At the r2SCAN+rVV10 level, a Mg(0001) coating on TiC(001) shows a reversible work per unit area to separate the interface into two free surfaces of 1.72 J/m2, a Wad (capped at 2γ_metal) of 1.33 J/m2, an angle of contact of 0 ° and a metal–substrate distance of 2.02 Å. In the lab, Mg on TiC shows a work of adhesion of 0.416 J/m² (ceramic, 1023 K, liquid metal, from contact angle and surface tension, sessile drop).
At the r2SCAN+rVV10 level, Im-3m W(110) on I4/mcm Hf2Ge(211) shows a work per unit area to separate the interface into two free surfaces of 4.90 J/m2, a minimum atom–atom distance between film and substrate of 2.51 Å and a work function difference (film minus the substrate) of 0.58 eV.
According to r2SCAN+rVV10, a cubic CoAl(110)/rhombohedral Y6WO12(11-20) junction (remark: this method failed a lab check: work of separation) has a work per unit area to separate the interface into two free surfaces of 1.13 J/m2.
At the r2SCAN+rVV10 level, a fcc Al(111)/cubic Ni3Ge(111) junction shows a work per unit area to separate the interface into two free surfaces of 3.33 J/m2, a minimum atom–atom distance between film and substrate of 2.35 Å and a work function difference (film minus the substrate) of -0.88 eV.
According to r2SCAN+rVV10, a monoclinic NbAs2(20-1)/orthorhombic ScAlN2(110) [wurtzite (10-10)] junction (remark: this method failed a lab check: work of separation) has a work per unit area to separate the interface into two free surfaces of 1.38 J/m2.
According to r2SCAN+rVV10, a tetragonal TiH2(112)/tetragonal TaMoN(001) junction has a work per unit area to separate the interface into two free surfaces of 2.50 J/m2, a minimum atom–atom distance between film and substrate of 2.02 Å and a work function difference (film minus the substrate) of 0.63 eV.
At the r2SCAN+rVV10 level, I4/mmm Ca4As2O(001) on Fm-3m NaCl(100) shows a work per unit area to separate the interface into two free surfaces of 0.33 J/m2, a minimum atom–atom distance between film and substrate of 2.97 Å and an interface dipole of 0.27 eV.
According to r2SCAN+rVV10, a cubic LaS(100)/rhombohedral NiS(11-20) junction has a work per unit area to separate the interface into two free surfaces of 2.15 J/m2, a minimum atom–atom distance between film and substrate of 2.76 Å and a work function difference (film minus the substrate) of -3.66 eV.
According to r2SCAN+rVV10, a CrB-type TaB(010)/orthorhombic Nb5B6(010) junction has a work per unit area to separate the interface into two free surfaces of 8.20 J/m2, a minimum atom–atom distance between film and substrate of 2.56 Å and a work function difference (film minus the substrate) of 0.30 eV.
At the r2SCAN+rVV10 level, a Cu(111) coating on Ti2N(110) shows a reversible work per unit area to separate the interface into two free surfaces of 3.03 J/m2, a Wad (capped at 2γ_metal) of 3.03 J/m2, an angle of contact of 51 ° and a metal–substrate distance of 1.68 Å.
At the r2SCAN+rVV10 level, a hexagonal Nb2AlC(0001)/monoclinic TaON(100) junction (remark: this method failed a lab check: work of separation) shows a work per unit area to separate the interface into two free surfaces of 3.17 J/m2.
According to r2SCAN+rVV10, P6/mmm BaAg5(0001) on P-4m2 AlGaAs2(100) [zincblende (110)] (remark: this method failed a lab check: work of separation) has a work per unit area to separate the interface into two free surfaces of 1.18 J/m2.